Computed values

RbLiBr2 (Immm), (100) surface, 4.3 Å film; vdW-DF3-opt2; ionization potential (IP) 6.34 eV
InGa2P2Sb (Imm2), (100) surface, 8.1 Å film; HSEsol; ionization potential (IP) 5.17 eV
YAl3O6, (100) film, about 10 Å thick (on the ordered crystal's own axes), with In for the outermost Al; HISS (remark: doubtful: the cells may differ in a second way, such as a distortion that only some of them made, so their differences needn't come from the stated change); ionization potential (IP) 6.06 eV
AuLa4Br5(010) slab (C2/m), 4.1 Å film; DFT (r2SCAN); ionization potential (IP) 2.71 eV
CdAg2GeSe3Te(010) slab (Cm), 16.8 Å film; hybrid DFT (HSE06); ionization potential (IP) 6.09 eV
GeBiSbTe4 (C2/m), ultrathin sheet, 1 layer; DFT (LDA); ionization potential (IP) 5.16 eV
Nb2Te3(010) slab (C2/m), 3.6 Å film; DFT-PBEsol; ionization potential (IP) 4.65 eV
BaSbO2Cl(100) slab (Cmcm), 11.6 Å film; EV93; ionization potential (IP) 4.55 eV
α-RuP4 (P21/c), (010) surface, 9.3 Å film; EV93; ionization potential (IP) 4.86 eV
SbSeO, antimony-site sulfur (SSb) in a sheet, 1 in 10; DFT (r2SCAN) (remark: doubtful); ionization potential (IP) 5.13 eV
NiRuSrO6(11-20) slab (P312), 10.0 Å film; hybrid DFT (HSE06); ionization potential (IP) 7.04 eV
SnS(010) slab (P212121), 14.8 Å film; DFT-PBEsol; ionization potential (IP) 4.85 eV; vs expt.: SnS (Pnma): ionisation energy = 4.71 eV (single crystal, 300 K, XPS)
InCa3N3(001) slab (Cmcm), 7.5 Å film; vdW-DF-C09; ionization potential (IP) 3.28 eV
InSbO3 (R-3), ultrathin sheet, 2 layers; MS0; ionization potential (IP) 5.73 eV
Al2FeLiO6(010) slab (C2/m), 8.4 Å film; r²SCAN+rVV10 (remark: not the ground state); ionization potential (IP) 6.68 eV
Pb2O3(001) slab (Pnma), 11.7 Å film; HISS (remark: doubtful: the cells may differ in a second way, such as a distortion that only some of them made, so their differences needn't come from the stated change); ionization potential (IP) 6.01 eV
HgRbF2Br(110) slab (P21/m), 11.7 Å film; DFT (LDA); ionization potential (IP) 6.64 eV
AlGa4P4As(100) slab (I-4m2), 5.8 Å film; HSE12; ionization potential (IP) 5.89 eV
Au2BaSiSe4(001) slab (I222), 12.4 Å film; DFT-PBEsol; ionization potential (IP) 4.93 eV
ZrLu2O5(001) slab (Cmcm), 16.1 Å film; DFT (r2SCAN); ionization potential (IP) 4.68 eV
Al2Ag2SSe3(100) slab (C2), 10.8 Å film; rVV10; ionization potential (IP) 6.26 eV
lakargiite (ZrCaO3), (001) surface, 11.1 Å film; DFT-PBEsol; ionization potential (IP) 5.93 eV
AgNa4I5(11-20) slab (R-3m), 8.9 Å film; r²SCAN-L; ionization potential (IP) 5.42 eV
Al2InNAs2(010) slab (Cm), 5.6 Å film; DFT (LDA); ionization potential (IP) 5.17 eV